Simulation summary

At the r²SCAN level, Hg substituting for Ga (site 1 of 3) in Ga3AlO6 (R3) (1 in 12) shows an a of 4.982 Å, a c lattice constant of 13.39 Å, an average distance from the impurity site to the 6 nearest atoms of 2.232 Å and a volumetric strain based on volume per atom of 2.685 %. At the GGA-PBEsol level, TiBrCl (P4/nmm) shows a max. atomic spin moment ms of 2.179 μ_B. At the GGA-PBEsol level, a (110)-oriented surface of zinc-blende SnC (7.1 Å film with H-terminated surfaces) shows an E_surf with the bulk solid and H2 molecules as reference states of -0.221 J m⁻². At the r²SCAN level, a (001)-oriented surface of WGeSi (Cmcm, orthorhombic) (4.6 Å thin film) shows a workfunction of 4.83 eV. According to GGA-PBEsol, a neutral Pt-on-Al antisite (13-fold site) in Pt3Zn3Al2 (Pm) (32-atom cell) has a mean density of states in a window of roughly ±0.4 eV centred on EF of 0.318 states/eV per atom. At the GGA-PBEsol level, a (0001) slab of Si3N4 (~7 Å thick, outermost N replaced by As) shows a conduction band minimum below the vacuum level of 4.18 eV. At the r2SCAN+rVV10 level, a 2D form of GeS2 (P42/nmc, tetragonal) (N = 4 layers) shows a conduction band minimum below the vacuum level of 4.40 eV. At the PBE+D3 level, a 2D form of CdCl2-type CdBr2 (N = 2 layers) shows a cleavage energy of 0.20 J m⁻². At the LDA level, a (111) film of Mg3Lu (about 10 Å thick, with Li for the outermost Lu) shows a mean density of states in a window of roughly ±0.2 eV centred on EF of 0.690 states/eV per atom. According to MACE-MPA-0+D3(BJ) (machine-learned potential), ZrPbGeSiO8 (I-4, tetragonal) has a formation energy from the elements of -2.34 eV atom⁻¹. According to MACE-MPA-0 (machine-learned potential), the (100) surface of Cu2NiSn (Pmn21) (6.4 Å film) has a surface energy γ of 0.94 J m⁻². At the HSE06@PBE level, a (010)-oriented surface of Ga3AlAs3Sb (Cm, monoclinic) (8.2 Å thin film) shows a valence band maximum below the vacuum level of 5.25 eV.